compound & space group & theory & remark & result \\
\hline
CuAgCdSiSe$_2$Te$_2$ & #40 & WC & doubtful: it includes the strain energy of another functional's geometry & E$_f$ -0.2 eV per atom \\
HfS$_2$ (hafnium disulfide) & #194 & r²SCAN+D3(BJ) & - & relative total energy (Fd$\bar{3}$m phase taken as zero) 236.6 meV per atom \\